Within r2SCAN molecular dynamics, the B primary knock-on atom (PKA) in BN (boron nitride) (hexagonal BN structure, bonded to 3 N, 192-atom cell at 0 K, at r2SCAN+rVV10's lattice, kicked about 3° off [-1010], 3° from pointing at a bonded neighbour, on a line that passes 0.1 Å from the N atom 1.4 Å ahead) is found to have a peak kinetic energy of the most energetic secondary recoil for a primary recoil of 11.9 eV of 6.5 eV, a peak kinetic energy of the most energetic secondary recoil for a primary recoil of 17.2 eV of 10.3 eV, a peak kinetic energy of the most energetic secondary recoil for a primary recoil of 20.6 eV of 12.7 eV, a peak kinetic energy of the most energetic secondary recoil for a primary recoil of 24.8 eV of 16.2 eV, a peak kinetic energy of the most energetic secondary recoil for a primary recoil of 29.7 eV of 20.1 eV and a peak kinetic energy of the most energetic secondary recoil for a primary recoil of 35.7 eV of 25.1 eV.
Within r2SCAN molecular dynamics, a recoiling Al atom in AlF3 (α-AlF3 structure, bonded to 6 F, 176-atom cell at 0 K, kicked about 3° off [11-20], 38° from pointing at a bonded neighbour, on a line that passes 0.2 Å from the Al atom 4.8 Å ahead) is found to have a peak kinetic energy of the most energetic secondary recoil for a primary recoil of 11.9 eV of 2.3 eV, a peak kinetic energy of the most energetic secondary recoil for a primary recoil of 14.3 eV of 2.7 eV, a peak kinetic energy of the most energetic secondary recoil for a primary recoil of 17.2 eV of 3.1 eV, a peak kinetic energy of the most energetic secondary recoil for a primary recoil of 20.6 eV of 3.6 eV, a peak kinetic energy of the most energetic secondary recoil for a primary recoil of 24.8 eV of 4.0 eV and a peak kinetic energy of the most energetic secondary recoil for a primary recoil of 29.7 eV of 5.5 eV.